First-principles data

compound & symmetry & system & functional & remark & result \\
\hline
BiScBa$_2$O$_6$ & No. 148 & +1% biaxial strain parallel to (0001) & SevenNet-0 (machine-learned potential) & - & lowest q = 0 optical phonon frequency ν$_{opt}$ (minus sign if imaginary) 38.12 cm^-1 \\
TlBa$_2$O$_3$Br & No. 129 & - & MACE-MPA-0+D3(BJ) (machine-learned potential) & without LO-TO splitting & top zone-centre optical mode 478 cm^-1 \\